First-principles data

We ran GLLB-SC on GeO4Si [#4] (under an applied pressure of 4 GPa) and found that its conduction-band effective mass is 0.57 m₀.
We ran PBE on CdMg4O5 [#166] and found that its conduction-band effective mass is 0.39 m₀.
We ran PBE on AlGaIn2O6 [#146] (ε_biax = -3% in the (0001) plane, all other strains zero) and found that its conduction-band effective mass is 0.25 m₀.
When CdGe2O6Zn [#146] is calculated with PBE, the conduction-band effective mass is 0.19 m₀.
When 15R-silicon carbide [#160] ((0001) biaxial strain, ε = +2.4%) is calculated with LDA, the conduction-band effective mass is 0.33 m₀. As measured, unstrained SiC (15R, R3m) has an electron mass of 1 m_e.
When PZT 50/50 [#25] (uniaxial strain ε = +1.5% along [100]) is calculated with PBEsol (remark: doubtful), the conduction-band effective mass is 0.99 m₀.
We ran RPBE on O6PbSrTi2 [#123] (remark: doubtful) and found that its conduction-band effective mass is 0.65 m₀.
We ran rSCAN on AlCu2GaO4 [#164] and found that its conduction-band effective mass is 0.55 m₀.
We ran r²SCAN on Al2As2GaP [#8] ((001) biaxial strain, ε = -0.75%) and found that its conduction-band effective mass is 0.34 m₀.
We ran PBE on BeLa2Sb2Te [#187] (under an applied pressure of 1.5 GPa) and found that its conduction-band effective mass is 0.53 m₀.
When AlInN4Y2 [#156] is calculated with LDA, the conduction-band effective mass is 0.18 m₀.
We ran PBEsol on silicon disulfide [#180] and found that its conduction-band effective mass is 0.31 m₀.
When tetragonal O3PbV ((001) biaxial strain, ε = +1.5%) is calculated with PBEsol (remark: doubtful: the gap is so narrow that the bands may be inverted), the conduction-band effective mass is 3.40 m₀.
We ran PBEsol on SeSi3O8 [C2] (remark: doubtful) and found that its conduction-band effective mass is 6.59 m₀.
When O5Y2Zr [#15] is calculated with WC, the conduction-band effective mass is 2.41 m₀.
We ran PBE on cadmium pyroborate [#2] ((010) biaxial strain, ε = +1%) and found that its conduction-band effective mass is 0.43 m₀.